Within HSE06, a neutral Mn vacancy in YMnGe [Pnma] (24-atom cell, from the pure elements) (remark: doubtful: it includes the strain energy of another functional's geometry) is found to have a formation energy of 0.9 eV.
A neutral Cu-on-In antisite (10-fold site) in CuIn2 [I41/acd] (24-atom cell, In-rich) was studied in LDA (remark: doubtful: it includes the strain energy of another functional's geometry), where its formation energy equals 1.2 eV.
Within GGA-PBEsol, the neutral antimony self-interstitial (Sb_i) in In2PSb [Pm, no. 6] (24-atom cell, from the pure elements) is found to have a formation energy of 2.3 eV.
A neutral nickel antisite on the scandium site (NiSc) in ScNiF5 [C2/c, no. 15] (28-atom cell, from the pure elements) was studied in r²SCAN (remark: not the ground state), where its formation energy equals 9.5 eV.